{"compound": "Ni2TaMg", "space_group": "P4/mmm", "system": "(110) face, t_film = 8.7 Å", "method": "SG4", "electron work function [eV]": 4.12}
{"compound": "GaIr2LaGe", "space_group": "P4/nmm", "method": "r2SCAN+D3(BJ)", "remark": "doubtful: it includes the strain energy of another functional's geometry", "E_form [eV per atom]": -0.87}
{"compound": "Al4Ga3AgCa2", "space_group": "P-4m2", "system": "neutral Ag_Ca defect, 30-site supercell, all Δμ = 0 relative to the elemental phases", "method": "r2SCAN+SOC", "remark": "doubtful: it includes the strain energy of another functional's geometry", "formation enthalpy [eV]": 2.59}
{"compound": "Fe2SrPAs", "space_group": "I4mm", "system": "neutral V_Fe defect, 25-site supercell", "method": "DFT-PBEsol", "D(E) averaged from about 0.4 eV below to about 0.4 eV above E_F [states/eV per atom]": 0.702}
{"compound": "ZnCoTi2", "space_group": "P4/mmm", "system": "Au_Zn defect, 1 out of 8", "method": "PBEsol+DMFT", "largest local d moment surviving at long times in the paramagnet [μB]": 0.574, "largest equal-time local magnetic moment of any d shell [μB]": 1.690}
{"compound": "RuNi8", "space_group": "I4/mmm", "system": "(101) surface, 12.7 Å film", "method": "DFT-PBEsol", "electron work function [eV]": 4.95}
{"compound": "Ge2Si5", "space_group": "C2/m", "system": "(001) face, 17.6 Å thick hydrogen-passivated film", "method": "LAK", "calculated E_g [eV]": 1.27}
{"compound": "ZnBaSe2", "space_group": "P4_2/m", "method": "DFT-PBEsol", "reciprocal of the direction-averaged inverse hole effective mass [m0]": 0.638, "modulus of rigidity (Hill average) [GPa]": 12.88, "aggregate Young's modulus Y (VRH) [GPa]": 33.26, "C11 [GPa]": 39.61, "C12 [GPa]": 12.86}
{"compound": "NaLiTe", "space_group": "Pnma", "method": "TPSS", "remark": "doubtful: it includes the strain energy of another functional's geometry", "E_form [eV per atom]": -1.07}
{"compound": "AlIn2NP2", "space_group": "Imm2", "method": "DFT-PBEsol", "remark": "doubtful: the gap is so narrow that the bands may be crossed or inverted", "calculated E_g (direct) [eV]": 0.055}
{"compound": "Zn7CaO8", "space_group": "P3m1", "method": "r2SCANh", "calculated widest DOS gap near the Fermi level E_F [eV]": 2.441, "calculated energy gap between occupied and unoccupied states [eV]": 2.441}
{"compound": "Sn3Zr2S5Se5", "space_group": "P3m1", "system": "neutral V_Zr defect (next to 3 S and 3 Se), 45-site supercell", "method": "r2SCAN0", "calculated widest DOS gap near the Fermi level E_F [eV]": 1.831, "calculated energy gap between occupied and unoccupied states [eV]": 1.831}
{"compound": "MoTaN", "space_group": "P4/nmm", "system": "Na_Mo defect, 1 out of 8", "method": "DFT-r2SCAN", "lattice parameter along the a axis [Å]": 3.080, "c-axis lattice parameter [Å]": 7.843, "mean distance between the dopant and the closest atom [Å]": 2.249, "lattice volume change on a per-atom basis [%]": 0.532}
{"compound": "In2Ga2ZnCuO8", "space_group": "Pm", "method": "DFT (LDA)", "D(E) averaged from about 0.4 eV below to about 0.4 eV above E_F [states/eV per atom]": 0.174, "spin polarization near the Fermi level [%]": -72.41, "largest local magnetic moment (spin contribution) [μB]": 0.602}
{"compound": "Al6PAs5", "space_group": "C222", "system": "Zn_Al defect (next to 3 As and 1 P), 1 out of 12", "method": "DFT-HSE06", "calculated widest DOS gap near the Fermi level E_F [eV]": 1.703, "calculated energy gap between occupied and unoccupied states [eV]": 0.000}
{"compound": "Zn2CuPd6", "space_group": "Fmmm", "system": "(100) face, t_film = 8.0 Å", "method": "SOGGA", "electron work function [eV]": 4.95}
{"compound": "manganese gallate", "space_group": "C2/m", "system": "(010) face, t_film = 4.5 Å", "method": "HISS", "remark": "not the ground state", "largest local magnetic moment (spin contribution) [μB]": 4.476}
{"compound": "Co9NbTa2", "space_group": "R-3m", "system": "(0001) face, t_film = 12.3 Å", "method": "HSEsol", "calculated E_g [eV]": 0.00}
{"compound": "A15 AuTa3", "system": "Re_Ta defect, 1 out of 24", "method": "DFT-HSE06", "D(E) averaged from about 0.4 eV below to about 0.4 eV above E_F [states/eV per atom]": 0.828}
{"compound": "Al2Ru5Ta2Ti", "space_group": "P4/mmm", "system": "(110) face, t_film = 8.7 Å", "method": "DFT-PBEsol", "surface energy [J m⁻²]": 2.64}
{"compound": "AuIn2", "space_group": "Fm-3m", "system": "Rh substituting for In, 1 in 16", "method": "MACE-MPA-0 (machine-learned potential)", "ΔE_sub [eV]": 1.09}
{"compound": "BiLa4Mg4Sb3O2", "space_group": "Amm2", "method": "MACE-MPA-0 (machine-learned potential)", "incompressibility [GPa]": 58}
{"compound": "B2AsP", "space_group": "P-4m2", "method": "DFT-r2SCAN", "median optical transition energy E_med [eV]": 6.189, "formation energy referenced to the F-43m phases of BP and BAs [meV/atom]": 15.96}
{"compound": "ordered Ba0.5Sr0.5Au2", "space_group": "Immm", "system": "(100) face, t_film = 7.1 Å", "method": "PET-OMat-S (machine-learned potential)", "surface energy [J m⁻²]": 0.60}
{"compound": "AgPd", "space_group": "P-6m2", "system": "(11-20) face, t_film = 5.6 Å", "method": "DFT-HSE06", "remark": "doubtful: it includes the strain energy of another functional's geometry", "surface energy [J m⁻²]": 1.24}
{"compound": "Bi2SrO4", "space_group": "C2/m", "system": "H_O defect (site 3 of 4), 1 out of 16", "method": "rVV10", "calculated widest DOS gap near the Fermi level E_F [eV]": 2.078, "calculated energy gap between occupied and unoccupied states [eV]": 0.000}
{"compound": "GaTi2", "space_group": "Cmcm", "system": "Hf_Ti defect (next to 4 Ga and 8 Ti), 1 out of 24", "method": "optPBE-vdW", "D(E) averaged from about 0.4 eV below to about 0.4 eV above E_F [states/eV per atom]": 1.097}
{"compound": "V2Ta4C3", "space_group": "P3m1", "system": "neutral Vac_V defect (site 1 of 2), 36-site supercell, all Δμ = 0 relative to the elemental phases", "method": "DFT-PBEsol", "formation enthalpy [eV]": 4.88}
{"compound": "HfFe2PbO6", "space_group": "Amm2", "system": "H_O defect (next to 1 Fe and 1 Hf), 5.56% H substitution", "method": "vdW-DF-cx", "remark": "not the ground state", "calculated energy gap between occupied and unoccupied states [eV]": 0.044}
{"compound": "Pt2CoRh6", "space_group": "C2/m", "system": "(100) face, t_film = 21.6 Å", "method": "r2SCAN+rVV10", "electron work function [eV]": 4.76}
{"compound": "barium metaniobate", "space_group": "C2/m", "system": "(110) face, t_film = 10.8 Å", "method": "DFT-HSE06", "surface energy [J m⁻²]": 0.54}
{"compound": "Cu3Au2Pd3", "space_group": "Pmmm", "method": "r2SCAN+rVV10", "D(E) averaged from about 0.4 eV below to about 0.4 eV above E_F [states/eV per atom]": 0.453}